According to MACE-MPA-0 (machine-learned potential), trigonal Co$_{2}$AlSi$_{2}$ (P$\bar{3}$m1) (+1.12% shear, axes [11$\bar{2}$0] and [0001]) has a strain energy of 0.350 meV atom⁻¹ and a shearing stress of 0.804 GPa. According to GGA-PBEsol, monoclinic Ge$_{3}$SiO$_{8}$ (P2) ((100) plane strained biaxially by -2.25%, remaining dimensions unchanged) has a strain energy of 19.22 meV atom⁻¹ and a mean in-plane stress σ$_{∥}$ (positive = tensile) of -15.58 GPa. At the MEAM (force field) level, orthorhombic CoNi$_{3}$ (Cmmm) ((001) plane strained biaxially by +2%, remaining dimensions unchanged) shows a strain energy of 12.27 meV atom⁻¹ and a mean in-plane stress σ$_{∥}$ (positive = tensile) of 8.499 GPa. According to MACE-MPA-0 (machine-learned potential), orthorhombic Mg$_{2}$Cd (Cmcm) (under uniaxial strain of +1.6% in the [010] direction) has a strain energy of 0.734 meV atom⁻¹ and a σ (uniaxial, tension positive) of 0.662 GPa. At the GGA-PBEsol level, rhombohedral Li$_{4}$AuCuSb$_{2}$ (R3m) (under biaxial strain of +3% in the (0001) plane) shows a strain energy of 12.60 meV atom⁻¹ and a mean in-plane stress σ$_{∥}$ (positive = tensile) of 3.892 GPa. At the SevenNet-0+D3(BJ) (machine-learned potential) level, orthorhombic BiSbS$_{2}$I$_{2}$ (Pmn2$_{1}$) (ε = +1.5% along [100], all other strain components zero) shows a strain energy of 1.074 meV atom⁻¹ and a σ (uniaxial, tension positive) of 0.765 GPa. According to GGA-PBEsol, wurtzite SiGe (P63mc) (+1.2% biaxial strain in the (11-20) plane) has a strain energy of 3.598 meV atom⁻¹ and a mean in-plane stress σ$_{∥}$ (positive = tensile) of 2.214 GPa. According to GGA-PBEsol, Ag2PbGeTe4 (Ama2) (-2.4% biaxial strain in the (001) plane, other dimensions held) has a strain energy of 8.158 meV atom⁻¹ and a mean in-plane stress σ$_{∥}$ (positive = tensile) of -1.798 GPa. According to r²SCAN, trigonal HgZn$_{3}$Te$_{4}$ (P3m1) (under biaxial strain of -1.5% in the (11$\bar{2}$0) plane) has a strain energy of 3.743 meV atom⁻¹ and a mean in-plane stress σ$_{∥}$ (positive = tensile) of -1.298 GPa. According to GGA-PBEsol, BaHf₂O₆Sr (P4/mmm) (ε_biax = +1.5% in the (001) plane) (remark: doubtful) has a strain energy of 7.278 meV atom⁻¹. According to r²SCAN, tetragonal BiO$_{2}$ (P4$_{2}$/mnm) (ε = +3.6% along [001], all other strain components zero) (remark: doubtful) has a strain energy of 15.03 meV atom⁻¹. According to GGA-PBE, tetragonal YOCl (P4/nmm) (+1.5% biaxial strain in the (110) plane) has a strain energy of 2.916 meV atom⁻¹ and a mean in-plane stress σ$_{∥}$ (positive = tensile) of 1.881 GPa. According to PET-OMat-S (machine-learned potential), orthorhombic HfW$_{2}$TiO$_{8}$ (Pmmm) (under biaxial strain of -2.4% in the (010) plane) (remark: doubtful: it relaxed to a cell whose proportions differ from the given one's by over 8%) has a strain energy of 25.63 meV atom⁻¹ and a mean in-plane stress σ$_{∥}$ (positive = tensile) of -14.96 GPa. At the rev-vdW-DF2 level, GeBi2Sb2Se7 (P3m1) (+3% shear strain between [1-100] and [0001]) shows a strain energy of 2.304 meV atom⁻¹ and a shearing stress of 0.933 GPa. At the PET-OMat-S (machine-learned potential) level, monoclinic CuCrO$_{2}$ (C2/m) (under uniaxial strain of +1.6% in the [001] direction) (remark: doubtful) shows a strain energy of 1.277 meV atom⁻¹ and a σ (uniaxial, tension positive) of 2.779 GPa. At the GGA-PBEsol level, YLuAl2O6 (P-3m1) (-1.2% biaxial strain in the (0001) plane) shows a strain energy of 2.800 meV atom⁻¹ and a mean in-plane stress σ$_{∥}$ (positive = tensile) of -3.154 GPa. According to Stillinger-Weber (force field), trigonal Zn$_{2}$SSe (P3m1) (under biaxial strain of +2.25% in the (0001) plane) has a strain energy of 8.920 meV atom⁻¹ and a mean in-plane stress σ$_{∥}$ (positive = tensile) of 2.914 GPa. At the PET-OMat-S (machine-learned potential) level, ZrTiO4 (I-4m2) (+3% biaxial strain in the (001) plane) shows a strain energy of 18.80 meV atom⁻¹ and a mean in-plane stress σ$_{∥}$ (positive = tensile) of 7.571 GPa. According to PET-MAD-S 1.6 (machine-learned potential), trigonal Cd$_{2}$SeTe (P3m1) (under biaxial strain of -1.5% in the (0001) plane) has a strain energy of 2.971 meV atom⁻¹ and a mean in-plane stress σ$_{∥}$ (positive = tensile) of -1.010 GPa. At the MACE-MPA-0 (machine-learned potential) level, thortveitite-type In$_{2}$Ge$_{2}$O$_{7}$ (C2/m) (+1.8% shear, axes [100] and [010]) shows a strain energy of 0.629 meV atom⁻¹ and a shearing stress of 0.829 GPa. At the GGA-PBE level, tetragonal Sc$_{2}$O$_{2}$Te (I4/mmm) (under uniaxial strain of -2% in the [001] direction) shows a strain energy of 2.848 meV atom⁻¹ and a σ (uniaxial, tension positive) of -2.691 GPa. At the GGA-PBE level, TaWC2 (P3m1) (-1.2% uniaxial strain along [1-100]) (remark: doubtful) shows a strain energy of 0.824 meV atom⁻¹. According to MACE-MPA-0 (machine-learned potential), orthorhombic perovskite BaTiO$_{3}$ (under biaxial strain of +1% in the (001) plane) has a strain energy of 2.485 meV atom⁻¹ and a mean in-plane stress σ$_{∥}$ (positive = tensile) of 2.878 GPa. According to r²SCAN, γ′-Pt$_{3}$Al ((001) plane strained biaxially by +1.6%, remaining dimensions unchanged) (remark: doubtful) has a strain energy of 12.49 meV atom⁻¹. According to PBE+D3, 2H-SnS$_{2}$ ((0001) plane strained biaxially by -2.4%, remaining dimensions unchanged) has a strain energy of 14.52 meV atom⁻¹ and a mean in-plane stress σ$_{∥}$ (positive = tensile) of -4.143 GPa. At the PET-OMat-S (machine-learned potential) level, cubic IrIn (Pm$\bar{3}$m) (under biaxial strain of +3% in the (001) plane) shows a strain energy of 10.25 meV atom⁻¹ and a mean in-plane stress σ$_{∥}$ (positive = tensile) of 4.818 GPa. According to EAM (force field), orthorhombic Mo$_{2}$Fe (Fmmm) (under uniaxial strain of +2% in the [001] direction) has a strain energy of 4.511 meV atom⁻¹ and a σ (uniaxial, tension positive) of 5.035 GPa. According to GGA-PBEsol, monoclinic Cd$_{2}$Hg$_{2}$Se$_{3}$Te (Pm) (+2.25% shear, axes [100] and [001]) has a strain energy of 0.562 meV atom⁻¹ and a shearing stress of 0.267 GPa. At the MACE-MPA-0 (machine-learned potential) level, monoclinic IrPtGeSi (P2$_{1}$/m) (ε = -4.5% along [010], all other strain components zero) shows a strain energy of 25.90 meV atom⁻¹ and a σ (uniaxial, tension positive) of -12.41 GPa. According to rev-vdW-DF2, trigonal Ge$_{2}$SbAsTe$_{5}$ (P3m1) (under biaxial strain of -1.5% in the (0001) plane) has a strain energy of 3.451 meV atom⁻¹ and a mean in-plane stress σ$_{∥}$ (positive = tensile) of -1.287 GPa. At the GGA-PBEsol level, tetragonal Li$_{3}$PS$_{4}$ (I$\bar{4}$2m) (ε = +2% along [110], all other strain components zero) shows a strain energy of 1.174 meV atom⁻¹ and a σ (uniaxial, tension positive) of 0.965 GPa. At the SevenNet-0 (machine-learned potential) level, an atomically thin sheet of Sb$_{2}$SeTe$_{2}$ (+0.75% uniaxial strain along the shortest lattice vector) shows a strain energy of 0.149 meV atom⁻¹ and a 2D uniaxial stress σ (positive in tension) of 0.218 N/m.